bare C54-TiSi2(001), surface Ti atom (bonded to 7 Si, and to Cl of the adsorbate; 0.1 Å above the adsorbate-free surface's top heavy atom) beside intact adsorbed AlCl3, coverage 0.64 per nm² by r2SCAN on r2SCAN+rVV10 geometries (remark: the thin slab distorts; the surface is metastable, as it has a lower form; at best metastable, as a reacted form is lower; a bond of the surface opens) → ground-state q_Bader(Ti) 1.31 e, Bader charge on Ti in the core-hole state, including the charge of the hole 0.91 e
bare TiN(100), surface Ti atom (bonded to 5 N, and to Pt of the adsorbate; 0.2 Å above the adsorbate-free surface's top heavy atom) beside intact adsorbed Pt(MeCp)Me3, coverage 0.86 per nm² by r2SCAN on r2SCAN+rVV10 geometries (remark: partly dissociated, with a bond stretched by over 18%) → ground-state q_Bader(Ti) 1.89 e, Bader charge on Ti in the core-hole state, including the charge of the hole 1.52 e
anatase TiO2 in I41/amd, F on O's site, charge +1, atom: Ti with 5 O at 1.87 to 1.94 Å and 1 F at 2.20 Å, 2.2 Å from the defect by DFT (r2SCAN) → Ti Bader charge q (ground state) 2.32 e, Bader charge difference Δq of Ti (defective minus pristine crystal) -0.01 e